formula	case	theory	remark	result
bare TiN(100)	ordered monolayer of the sulfonic acid C18H38O3S (R-SO3H → RSO3* + ½ H2, R = octadecyl), 4.48 molecules per nm², 2 per cell	BEEF-vdW on rev-vdW-DF2 geometries	not checked against measurements	SAM formation energy per molecule vs the unfunctionalized surface and gas-phase precursor (negative if exothermic) -3.42 eV; bare-substrate work function 3.14 eV
bare Re(0001)	ordered monolayer of the amine C12H27N (R-NH2 → RNH2*, R = dodecyl), 5.08 molecules per nm², 1 per cell	optB88-vdW on rev-vdW-DF2 geometries	not checked against measurements	SAM formation energy per molecule vs the unfunctionalized surface and gas-phase precursor (negative if exothermic) -2.20 eV
bare θ-TaN(0001), Ta termination	ordered monolayer of the carboxylic acid C7H6O2 (R-COOH → RCOO* + ½ H2, R = phenyl), 3.84 molecules per nm², 2 per cell	r²SCAN+rVV10 on rev-vdW-DF2 geometries	not checked against measurements; the uncoated surface has a lower, rebuilt form; a carboxylate has bent over, and binds through its carbon too; a ring has leant over, and binds through its carbons	SAM formation energy per molecule vs the unfunctionalized surface and gas-phase precursor (negative if exothermic) -3.85 eV
clean Ag(111)	ordered monolayer of the phosphonic acid C6H7O3P (R-PO(OH)2 → RPO3* + H2, R = phenyl), 4.63 molecules per nm², 2 per cell	rev-vdW-DF2	not checked against measurements	SAM formation energy per molecule vs the unfunctionalized surface and gas-phase precursor (negative if exothermic) 0.05 eV; reaction energy per unit area relative to the uncoated surface and gas-phase molecules (negative = favorable) 0.2 eV/nm²; bare-substrate work function 4.78 eV
pristine AlN(10-10)	ordered monolayer of the thiol C12H10S (R-SH → RS* + H*, R = biphenyl-4-yl, H* on a surface anion), 3.24 molecules per nm², 1 per cell	optB88-vdW on rev-vdW-DF2 geometries	not checked against measurements	SAM formation energy per molecule vs the unfunctionalized surface and gas-phase precursor (negative if exothermic) -4.05 eV
clean Al(111)	ordered monolayer of the thiol C11H24S (R-SH → RS* + ½ H2, R = undecyl), 3.63 molecules per nm², 1 per cell	r²SCAN+rVV10 on rev-vdW-DF2 geometries	not checked against measurements; a thicker slab binds a little more weakly	SAM formation energy per molecule vs the unfunctionalized surface and gas-phase precursor (negative if exothermic) -2.07 eV
pristine α-Al2O3(0001)	ordered monolayer of the carboxylic acid C7H5F9O2 (R-COOH → RCOO* + H*, R = 1H,1H,2H,2H-perfluorohexyl, H* on a surface anion), 3.41 molecules per nm², 2 per cell	BEEF-vdW on rev-vdW-DF2 geometries	not checked against measurements	SAM formation energy per molecule vs the unfunctionalized surface and gas-phase precursor (negative if exothermic) -2.67 eV
bare tetragonal SrTiO3(001), TiO2-ended	ordered monolayer of the thiol C12H26S (R-SH → RS* + H*, R = dodecyl, H* on a surface anion), 4.95 molecules per nm², 3 per cell	optB88-vdW on rev-vdW-DF2 geometries	not checked against measurements; protons moved, so the layer isn't quite the equation's product	SAM formation energy per molecule vs the unfunctionalized surface and gas-phase precursor (negative if exothermic) -2.43 eV
clean Rh(111)	ordered monolayer of the phosphonic acid C11H23O3P (R-PO(OH)2 → RPO3H* + ½ H2, R = undec-10-enyl), 4.6 molecules per nm², 2 per cell	BEEF-vdW on rev-vdW-DF2 geometries	not checked against measurements	SAM formation energy per molecule vs the unfunctionalized surface and gas-phase precursor (negative if exothermic) -1.62 eV; bare-substrate work function 5.36 eV
hydroxylated rutile SnO2(110), with 4.7 terminal OH and 4.7 bridging OH per nm²	ordered monolayer of the silanetriol C8H20O3Si (O-H* + R-Si(OH)3 → O-Si(OH)2R* + H2O, R = octyl), 3.11 molecules per nm², 2 per cell	rev-vdW-DF2	not checked against measurements; sensitive to the slab's thickness; the silanes aren't cross-linked	SAM formation energy per molecule vs the unfunctionalized surface and gas-phase precursor (negative if exothermic) -1.01 eV; reaction energy per unit area relative to the uncoated surface and gas-phase molecules (negative = favorable) -3.1 eV/nm²
Si(111), with one H on each top Si atom	ordered monolayer of the alkene C8H7F9 (Si-H* + R-CH=CH2 → Si-CH2CH2R*, R = 1H,1H,2H,2H-perfluorohexyl), 2.23 molecules per nm², 2 per cell	rev-vdW-DF2	not checked against measurements	SAM formation energy per molecule vs the unfunctionalized surface and gas-phase precursor (negative if exothermic) -1.84 eV; reaction energy per unit area relative to the uncoated surface and gas-phase molecules (negative = favorable) -4.1 eV/nm²
clean Au(111)	ordered monolayer of the carboxylic acid C12H22O2 (R-COOH → RCOO* + ½ H2, R = undec-10-enyl), 4.58 molecules per nm², 1 per cell	BEEF-vdW on rev-vdW-DF2 geometries	not checked against measurements; without the herringbone reconstruction	SAM formation energy per molecule vs the unfunctionalized surface and gas-phase precursor (negative if exothermic) -0.14 eV; bare-substrate work function 5.34 eV